First-principles data

## IrAl (space group Pnma, No. 62), lattice parameters set to IrSi values
DFT (r2SCAN) results
density of states within about 0.2 eV of the Fermi level: 0.439 states/eV per atom

## C15 HfV2, (001)-plane biaxial strain: +2%
AM05 results
density of states within about 0.2 eV of the Fermi level: 2.079 states/eV per atom